Calculated properties

compound & symmetry & system & measured & method & remark & result \\
\hline
WCrP₂Cl₂ & P6̄m2 & - & - & rev-vdW-DF2 & - & lattice constant a 2.959 angstrom; cell length c 12.88 angstrom; volumetric mass density 6.269 g/cc; average nearest-neighbor distance ⟨dNN⟩ 2.443 angstrom \\
CsLaNF & R3m & +1.5% uniaxial strain along [11-20] & - & HSE06@PBE & - & calculated smallest direct gap 2.435 eV \\
CdCuW₂O₈ & P2 & - & - & DFT (PBE) & - & density of states within about 0.4 eV of the Fermi energy 0.202 states/eV per atom; spin polarization near the Fermi level -72.87 %; maximum local spin moment 0.607 μ_B \\
Cd₃MnTe₄ & Pmm2 & +4.5% biaxial strain in (001), no Poisson relaxation & - & DFT (r2SCAN) & - & directionally averaged hole effective mass (harmonic mean) 0.286 mₑ; maximum local spin moment 4.500 μ_B; elastic strain energy 33.84 meV per atom; mean in-plane normal stress in the tension-positive convention 3.205 GPa \\
BaCaTi₂O₆ & P4mm & cell parameters taken from BaSrTi₂O₆ & - & DFT (PBE) & without LO-TO splitting & ω_max(Γ) 814 cm^-1 \\
SrTiO3 & Pm-3m & on the lattice of SrZrO3 & unstrained SrTiO3 (tausonite, Pm-3m): bulk modulus = 176 GPa (powder, isothermal, static compression) & DFT (PBE) & - & bulk modulus 71 GPa \\
Li2TaNbO6 & R-3 & +1.5% biaxial strain in the (0001) plane & - & DFT (PBEsol) & - & lattice constant a 5.244 angstrom; cell length c 13.58 angstrom; volumetric mass density 5.912 g/cc; average nearest-neighbor distance ⟨dNN⟩ 1.995 angstrom; shortest Nb nearest-neighbour distance 1.984 angstrom; longest Nb–X distance (X = first-shell neighbor) 1.984 angstrom \\
Ag₂Mn₂Si₂O₇ & Ama2 & - & - & PBE+U & - & maximum local spin moment 4.590 μ_B \\